First-principles data

| Compound | Symmetry | System | Method | Remark | Result | measured |
|---|---|---|---|---|---|---|
| anatase HfO2 | - | ε_biax = -2% in the (001) plane | DFT-PBE | - | energy relative to the unstrained cell 10.26 meV/atom; mean in-plane stress, positive in tension -5.668 GPa | - |
| monoclinic ScGeSbTe4 | P2, no. 3 | - | SCAN | doubtful: it includes the strain energy of another functional's geometry | energy relative to the F222 order 10.89 meV/atom | - |
| trigonal Ti3Ta3Al2C4 | P-3m1, no. 164 | ε_biax = -0.8% in the (11-20) plane | optB88-vdW | - | density of states within about 0.4 eV of the Fermi level 0.293 states/eV per atom | - |
| tetragonal BaCaCu4O4 | I-4m2, no. 119 | - | rigid-ion Morse (force field) | doubtful: it relaxed to a cell whose proportions differ from the given one's by over 8%; without LO-TO splitting | highest zone-center phonon frequency 681 cm-1 | - |
| trigonal W4S7Se | P3m1, no. 156 | pressurized to 1 GPa | DFT (LDA) | - | theoretical band gap 0.61 eV | - |
| tetragonal Ta3VO10 | P-4, no. 81 | - | DFT-PBEsol | doubtful | hole mass (harmonic mean over directions) 1.641 m_e | - |
| CdHgSe2 | P-4m2 | - | DFT-r2SCAN | - | bulk modulus 51 GPa | - |
| B2 KI | - | +2.4% biaxial strain parallel to (110), zero out-of-plane strain | HSE06@PBE | - | theoretical band gap 4.17 eV | unstrained KI (B1 (NaCl-type), Fm-3m): band gap = 6.2 eV |